Calculated properties

Ga₂SeS (space group Cm), point defect Ga_Se⁰ (site 2 of 3), 36-atom cell, chemical potentials of the pure elements by rVV10 -> ΔEf 2.62 eV
GaAl3PAs3 (space group P3m1), neutral Cu interstitial, 32-atom cell, from the pure elements by r²SCAN+D4 -> ΔEf 2.10 eV
YRh₄NiGa₂ (space group P4/mmm), point defect V_Rh⁰, 32-atom cell, chemical potentials of the pure elements by r²SCAN+rVV10 (remark: doubtful: it includes the strain energy of another functional's geometry) -> ΔEf 1.41 eV
HfSe₅ (space group Cmcm), point defect V_Hf⁰, Hf-rich environment, 36 atoms per supercell by rev-vdW-DF2 (remark: doubtful) -> ΔEf 5.99 eV
In₆ReO₁₂ (space group R3̄), point defect Hᵢ⁰, 38-atom cell, chemical potentials of the pure elements by PBEsol -> ΔEf 0.05 eV
MgZrGa₂ (space group P4/mmm), point defect Mg_Ga⁰, 32-atom cell, chemical potentials of the pure elements by r²SCAN+SOC -> ΔEf 0.71 eV
RhCo₂Ni₃Al₆ (space group Amm2), point defect Rh_Co⁰ (site 1 of 2), 24-atom cell, chemical potentials of the pure elements by BEEF-vdW (remark: doubtful: it includes the strain energy of another functional's geometry) -> ΔEf -0.71 eV
Ir₃NiSi₂ (space group P4̄m2), point defect V_Ir⁰ (site 3 of 3), 24-atom cell, chemical potentials of the pure elements by r²SCAN -> ΔEf 1.91 eV